Formula & Space group & Case & Theory & Remark & Result \\
\hline
uncovered (0001) face of ruthenium & - & C atom (bonded to 3 H and C) of intact adsorbed HNEtMe, areal coverage of 0.99 per square nanometer & r2SCAN+rVV10 & - & d_min(C–H) 1.09 angstrom; largest bonded C–H distance 1.11 angstrom; interatomic distance between bonded C atoms 1.51 angstrom; perpendicular height above the outermost heavy atom of the adsorbate-free substrate 3.2 angstrom \\
Rh(acac)3 adsorbed on Rh(211) precovered with 5.6 O per nm² & - & 1.78 nm² cell, acac: acetylacetonate & rev-vdW-DF2 & - & nearest surface Rh distance from adsorbate C 2.26 angstrom; longest C–C bond in the adsorbed species 1.51 angstrom; longest intra-adsorbate Rh-O bond length 2.02 angstrom; longest intra-adsorbate C-O bond length 1.28 angstrom \\
amorphous Ga-Zn oxide (Ga:Zn = 1:5) & - & Zn atom (bonded to 4 O; 3.49 Å from the defect) at interstitial H (charge -1; as H on metal; nearest metals Zn at 1.6 Å, Zn at 1.8 Å, Zn at 3.1 Å, Zn at 3.2 Å and Ga at 3.3 Å) & LAK on r2SCAN geometries & such values missed their lab check; a learned potential made the glass; usually not the lowest form at this charge & ⁶⁷Zn C_Q -19.2 MHz \\
Al3 Ni5 & Cmmm, no. 65 & O at a vacancy of Ni near Ni on Al's site, replacing one 2b Al atom, with the a axis shorter than b & RPBE & not checked against measurements; probably only metastable against splitting into two defects; it's magnetic in only some functionals & formation energy relative to that of off-center O on Al's site, at the 2b Al site -0.52 eV \\
the gas-phase protolysis Ru(Me-amd)2(CO)2 + HI → Ru(Me-amd)I(CO)2 + HMe-amd & - & HMe-amd: N,N'-dimethylacetamidine, Me-amd: N,N'-dimethylacetamidinate & ωB97M-V//ωB97X-D3(BJ) & this method missed its lab check on activation energies & relative enthalpy ΔH of the singlet TS in step 2 of 2 at 298 K (separated reactants as zero) -44.9 kJ mol⁻¹ \\
gaseous CoCp(CO)(thf)⁺ & - & cation of: carbonyl(cyclopentadienyl)(tetrahydrofuran)cobalt & ωB97M-V//ωB97X-D3(BJ) & - & ground state multiplicity M 2 \\
bare monoclinic HfO2(-111) & - & N atom (in C6H18N3Zr; bonded to 2 C and Zr, and to Hf of the surface; one of 2 alike) of the adsorbed product of the step Zr(NMe2)4 → Zr(NMe2)3* + NMe2*, coverage 0.76 per nm² & r2SCAN ΔSCF on r2SCAN+rVV10 geometries & not checked against measurements; the product may have lower forms & N 1s CLS (reference: N coordinated to 2 C and 1 Zr in a free Zr(NMe2)4 molecule) 0.45 eV; ΔE_initial(N 1s) relative to N bonded to 2 C and Zr in Zr(NMe₂)₄(g) 1.38 eV; relaxation contribution to the N 1s BE shift relative to N bonded to 2 C and Zr in the free Zr(NMe2)4 molecule -0.93 eV \\
adsorbed SiH2I2 on a bare β-Si3N4 (0001) surface & - & coverage 0.67 per nm², reacted: split into SiH2I (on N and Si) and I (on Si), 1 I-Si bond opened & rev-vdW-DF2//r2SCAN+rVV10 & not checked against measurements; the surface is metastable, as it has a lower form; other products may be lower & energy of reactive adsorption from the gas phase, negative for exothermic adsorption -3.57 eV \\
MeOH adsorbed on bare monoclinic ZrO2(001) & - & coverage 0.93 per nm², reacted: split into CH3O (on Zr) and H (on O), 1 O-H bond opened & ωB97M-V//r2SCAN+rVV10 & the surface is metastable, as it has a lower form; other products may be lower & energy of reactive adsorption from the gas phase, negative for exothermic adsorption -2.53 eV \\
Ti on the Co sublattice at the Σ5 (310)[001] symmetric tilt GB of CoSi2 with the fluorite structure & - & areal solute density 1/0.89 nm⁻² & PBEsol & not checked against measurements; a lower, rearranged form isn't counted; the fracture surfaces are metastable & Rice-Wang change in work of separation per solute atom, solute at its most stable site on either fracture surface (negative if embrittling) -0.85 eV \\
α-cristobalite SiO2(101) with 4.9 single silanols per nm² & - & surface O atom (bonded to H and Si, and to La of the adsorbate; 0.2 Å below the adsorbate-free surface's top heavy atom) beside the adsorbed product of the step O-La(C5H5)2* + O3 → O-La(C5H5)(C5H5O3)* (earlier: LaCp3 binds at O-H and loses Cp as CpH), coverage 0.61 per nm² & HSE06 ΔSCF on r2SCAN+rVV10 geometries & its lab check passed, but had no case like this; the product may have lower forms & binding energy Eb of the oxygen 1s level with respect to the vacuum level of the surface without adsorbates (calibrated to one measured line) 537.93 eV; O 1s binding energy shift relative to the substrate peak -0.02 eV \\
gas-phase dissociative ionization e⁻ + InCl2(hfac) → InCl2⁺ + hfac + 2 e⁻ & - & hfac: hexafluoroacetylacetonato & r2SCAN-D4//ωB97X-D3(BJ) & not checked against measurements & Eth (thermochemical, 0 K) 11.92 eV \\
Ge(100)-(2×1) surface made up of H–Ge–Ge–OH dimers with all OH groups on one side of the row & - & those unreacted Ge-H bonds that were held in place (3 per cell) around the step O-H* + Hf(NMe2)4 → O-Hf(NMe2)3* + HNMe2, simulation cell of 1.3 nm² & finite-field PBEsol & not checked against measurements; another conformer than in r2SCAN+rVV10; each bond is taken as a local mode & total IR intensity of their stretching modes before the reaction step (electric field normal to the surface) 56 km/mol \\
a-GaZnO (Ga:Zn = 2:1) & - & Ga atom (bonded to 4 O; 3.87 Å from the defect) at an O vacancy (charge 0; the missing O was bonded to 3 Ga; nearest metals Ga at 1.4 Å, Ga at 1.6 Å, Ga at 2.0 Å, Zn at 3.4 Å and Ga at 3.5 Å) & LAK on r2SCAN geometries & such values missed their lab check; a learned potential made the glass & ⁷¹Ga quadrupole coupling C_Q (eQV_zz/h) 19.7 MHz \\
amorphous oxide with a metal composition of In:Ga:Zn = 2:1:2 & - & In atom (bonded to 4 O and 1 H; to 5 O without the defect; 2.16 Å from the defect) at an O vacancy holding one H (charge +1; as H on metal; the missing O was bonded to 1 In, 1 Ga and 1 Zn; nearest metals Ga at 1.7 Å, In at 2.3 Å, Zn at 2.4 Å, In at 3.3 Å and Zn at 3.3 Å) & HSE06 on r2SCAN geometries & such values missed their lab check, which had only other elements; a learned potential made the glass & quadrupole coupling constant C_Q of ¹¹⁵In -294 MHz \\
an extra Co atom in amorphous As2Se3 & - & mean over cells' lowest sites & r2SCAN+rVV10 on r2SCAN geometries & not checked against measurements; a learned potential made the glass; the guest binds to a flaw of the glass in some cells & (+/2+) thermodynamic transition level above the valence band edge 0.13 eV; (0/+) thermodynamic transition level above the valence band edge 0.38 eV; (-/0) thermodynamic transition level above the valence band edge 0.81 eV \\